Calculated properties

## Fe₅Ni₂Pt₃ (P4/mmm), at 2.5 GPa
TPSS results
net magnetic moment: 1.67 μB per atom

## C₄Mo₃Si₂Ti₃ (P3̄m1)
PBE results
formation energy: -0.54 eV per atom

## Cu4AlGa3O8 (P-3m1), -2.4% biaxial strain in the (0001) plane
PBE results
lattice constant a: 2.914 Å
lattice constant c: 23.29 Å
density: 5.995 g/cm³
mean distance to the nearest neighbour: 1.902 Å
shortest distance from Ga to its first shell of neighbours: 1.987 Å
longest distance from Ga to its first shell of neighbours: 1.987 Å

## InAu3O2 (R-3m)
SevenNet-0 (machine-learned potential) results
remark: doubtful: it relaxed to a cell whose proportions differ from the given one's by over 8%; without LO-TO splitting
highest zone-center phonon frequency: 710 cm⁻¹

## Ag₃In₃Zn₂ (P6̄m2)
PBE results
density: 8.196 g/cm³
mean distance to the nearest neighbour: 2.879 Å
lattice constant a: 6.435 Å
lattice constant c: 4.513 Å
mean distance from the Zn site to its 12 nearest neighbours: 3.049 Å

## CdS₂Zn (P3m1), +3% biaxial strain in the (11-20) plane
HSE06@PBE results
theoretical band gap: 2.05 eV

## thortveitite (O₇Sc₂Si₂)
GLLB-SC results
hole mass (harmonic mean over directions): 3.202 m_e

## Al8As7Sb (Pm), +1.2% uniaxial strain along [010]
PBEsol results
hole mass (harmonic mean over directions): 0.285 m_e
energy relative to the unstrained cell: 1.060 meV/atom
uniaxial stress, positive in tension: 1.195 GPa